Calculated properties

HSE06 predicts that triclinic Si5P4H10 (No. 1) has a calculated minimum direct band gap of 4.30 eV. HSE06 gives Ca(BF4)F (I-4m2) a calculated band gap of 9.1 eV. r2SCAN predicts that cubic GdCu6O8I (No. 225) has a net spin moment of 0.2 μB per atom. r2SCAN gives monoclinic LiCoF4 (No. 9) an enthalpy of formation of -2.5 eV per atom. r2SCAN predicts that monoclinic LiMgMn3N3 (No. 11) has a net spin moment of 0.0 μB per atom. r2SCAN+rVV10 predicts that monoclinic AlMoCl6 (No. 13) has a calculated band gap of 2.4 eV. PBEsol predicts that Tl2HgBr4 (Pbam) has an enthalpy of formation of -0.6 eV per atom. r2SCAN predicts that triclinic Co2IrH5 (No. 1) has an enthalpy of formation of 0.2 eV per atom. PBE gives CrB-type NbB (Cmcm) (no spin) an enthalpy of formation of -0.8 eV per atom. HSE06 predicts that trigonal Sc2BPS6 (No. 147) has a calculated minimum direct band gap of 2.50 eV. PBE predicts that cubic TiRh7 (No. 225) has a V/N of 14 Å³ per atom. r2SCAN+rVV10 gives Rb4PdC16Br6 (Cm) an enthalpy of formation of -0.6 eV per atom.